Simulation summary

Within PET-MAD-S 1.6 (machine-learned potential), Be2Cd4SeTe5 (Pmm2, orthorhombic) is found to have a bulk elastic modulus of 46 GPa. Within GFN1-xTB (tight binding), GeC3 (P-4m2, tetragonal) is found to have a bulk elastic modulus of 291 GPa.